First-principles data

PBEsol run on tantalum vanadium oxide TaVO5 (P21/m), (010) surface plane, film thickness 9.3 Å finished: E_vac − E_CBM = 5.3 eV